Task: estimate the RPBE//r2SCAN+rVV10 result for the reaction NH2(surface) + 1/2 Cl2(g) → Cl(surface) + 1/2 N2(g) + H2(g) on β-Si3N4(0001) (6.0 NH2/nm², 6.0 NH/nm²) after Cl substitution of 6.0 NH2/nm² (1.50 nm² cell) (remark: not checked against measurements).
Answer: mean reaction energy between zero coverage and this coverage -0.48 eV

Task: estimate the HSE06//r2SCAN+rVV10 result for the reaction O(surface) + Br2(g) → 2 Br(surface) + 1/2 O2(g) on initially bare bixbyite In2O3(111), after replacing 3.4 O per nm² by 2 Br each (1.78 nm² cell) (remark: not checked against measurements; a rebuilt layer, which a real surface needn't reach).
Answer: mean reaction energy between zero coverage and this coverage -0.80 eV

Task: estimate the rev-vdW-DF2//r2SCAN+rVV10 result for the reaction F(g) → F(surface) on initially bare Mo(110), after adsorbing 3.6 F per nm² (0.84 nm² cell) (remark: r2SCAN+rVV10 missed its lab check).
Answer: mean reaction energy between zero coverage and this coverage -5.26 eV

Task: estimate the rev-vdW-DF2//r2SCAN+rVV10 result for the reaction HCl(g) → HCl(surface, split or whole) on reconstructed hydroxylated (0001) surface of hexagonal La2O3, carrying OH groups, following adsorption of 3.3 HCl per nm² (1.20 nm² cell) (remark: not checked against measurements; a rebuilt layer, which a real surface needn't reach).
Answer: mean reaction energy between zero coverage and this coverage -1.97 eV and coverage-averaged reaction energy, 1.7 nm⁻² → this coverage -1.82 eV

Task: estimate the r2SCAN+rVV10 result for the reaction HCl(g) → HCl(surface, split or whole) on bare buckled-dimer Si(100), p(2×2) cell, following HCl adsorption to 0.8 × 10¹⁴ molecules cm⁻² (1.18 nm² cell) (remark: this method missed its lab check on metals).
Answer: mean reaction energy between zero coverage and this coverage -2.93 eV

Task: estimate the HSE06//r2SCAN+rVV10 result for the reaction HBr(g) → HBr(surface, split or whole) on initially bare wurtzite ZnO(10-10), after adsorbing 8.9 HBr per nm² (1.34 nm² cell) (remark: not checked against measurements; a rebuilt layer, which a real surface needn't reach).
Answer: mean reaction energy between zero coverage and this coverage -1.72 eV and coverage-averaged reaction energy, 6.0 nm⁻² → this coverage -1.31 eV

Q: What does rev-vdW-DF2//r2SCAN+rVV10 give for the reaction O(surface) + H2S(g) → S(surface) + H2O(g) on rearranged form of bare β-Ga2O3(010), after replacing 0.7 O per nm² by S (1.37 nm² cell) (remark: not checked against measurements)?
A: The mean reaction energy between zero coverage and this coverage is -1.28 eV.

Q: What does RPBE//r2SCAN+rVV10 give for the reaction Cl(g) → Cl(surface) on clean Al(110) surface after uptake of 6.7 Cl atoms/nm² (0.90 nm² cell) (remark: r2SCAN+rVV10 missed its lab check)?
A: The mean reaction energy between zero coverage and this coverage is -3.30 eV.

Task: estimate the rev-vdW-DF2//r2SCAN+rVV10 result for the reaction 1/2 O2(g) → O(surface) on clean Cu(111) surface after uptake of 4.6 O atoms/nm² (0.66 nm² cell) (remark: r2SCAN+rVV10 missed its lab check).
Answer: mean reaction energy between zero coverage and this coverage -1.66 eV and coverage-averaged reaction energy, 1.5 nm⁻² → this coverage -1.67 eV

Task: estimate the rev-vdW-DF2//r2SCAN+rVV10 result for the reaction O(surface) + F2(g) → 2 F(surface) + 1/2 O2(g) on rearranged form of amorphous HfO2 with F, after replacing 0.8 O per nm² by 2 F each (1.20 nm² cell) (remark: not checked against measurements; one patch of a glass that a learned potential made).
Answer: mean reaction energy between zero coverage and this coverage -4.29 eV

Task: estimate the rev-vdW-DF2//r2SCAN+rVV10 result for the reaction O(surface) + 2 HF(g) → 2 F(surface) + H2O(g) on F-substituted α-quartz SiO2(0001) (4.9 O nm⁻² removed from the clean siloxane surface, 2 F added per O removed) (1.44 nm² cell) (remark: not checked against measurements; a rebuilt layer, which a real surface needn't reach).
Answer: mean reaction energy between zero coverage and this coverage -1.56 eV and coverage-averaged reaction energy, 3.5 nm⁻² → this coverage -1.55 eV

Task: estimate the r2SCAN+rVV10 result for the reaction O(surface) + 2 HF(g) → 2 F(surface) + H2O(g) on fluorinated α-Al2O3(0001) with a bridging F coverage of 15.3 per nm², in which 0.7 O per nm² have been replaced by 2 F each (1.37 nm² cell) (remark: not checked against measurements; a rebuilt layer, which a real surface needn't reach).
Answer: mean reaction energy between zero coverage and this coverage -0.13 eV

Q: What does rev-vdW-DF2//r2SCAN+rVV10 give for the reaction S(surface) + 2 H2O(g) → 2 O(surface) + H2S(g) + H2(g) on one-layer-thick MoS2 with 2.9 × 10¹⁴ S atoms/cm² each replaced by 2 O (1.40 nm² cell) (remark: not checked against measurements; a rebuilt layer, which a real surface needn't reach; this coverage is unstable against its neighbours, or a lower structure was missed)?
A: The mean reaction energy between zero coverage and this coverage is 2.98 eV and the coverage-averaged reaction energy, 0.7 nm⁻² → this coverage is 2.98 eV.

Task: estimate the rev-vdW-DF2//r2SCAN+rVV10 result for the reaction F(g) → F(surface) on initially clean RuAl(110) after adsorption of 8.0 F atoms per nm² (1.00 nm² cell) (remark: r2SCAN+rVV10 missed its lab check; a rebuilt layer, which a real surface needn't reach; r2SCAN+rVV10's magnetism here may be an artefact).
Answer: mean reaction energy between zero coverage and this coverage -5.26 eV

Q: What does RPBE//r2SCAN+rVV10 give for the reaction 1/2 Cl2(g) → Cl(surface) on initially bare Pd(110), after adsorbing 9.3 Cl per nm² (0.86 nm² cell) (remark: r2SCAN+rVV10 missed its lab check; a rebuilt layer, which a real surface needn't reach; its electronic state is in doubt; r2SCAN+rVV10's magnetism here may be an artefact)?
A: The mean reaction energy between zero coverage and this coverage is -1.01 eV and the coverage-averaged reaction energy, 7.0 nm⁻² → this coverage is -0.38 eV.

Task: estimate the rev-vdW-DF2//r2SCAN+rVV10 result for the reaction H(g) → H(surface) on clean Ir(111) surface after uptake of 15.7 H atoms/nm² (0.76 nm² cell) (remark: r2SCAN+rVV10 missed its lab check).
Answer: mean reaction energy between zero coverage and this coverage -2.77 eV